Simulation summary

formula & space group & case & functional & result \\
\hline
Ba2B4Se13 & P21/c & interstitial H & r2SCAN, against HSE06's band edges & defect's donor level, below the conduction-band bottom 1.47 eV; defect's deepest level, from the nearer band edge 0.78 eV; defect's acceptor level, above the valence-band top 0.78 eV; formation energy of interstitial H⁺ at the valence-band top 0.60 eV \\
H$_{2}$BPO$_{5}$ & P1, no. 1 & (1$\bar{1}$0)-oriented surface & r2SCAN+D4 & surface energy 0.78 J/m² \\